We ran DFT-PBEsol on CaLa2Ag6(10-10) in P6/mmm, no. 191 (21.4 Å film) and found that its surface formation energy is 1.06 J/m². We ran PET-OMat-S (machine-learned potential) on the (11-20) surface of RbCrSe2 in R3m (7.6 Å film) and found that its surface formation energy is 0.33 J/m².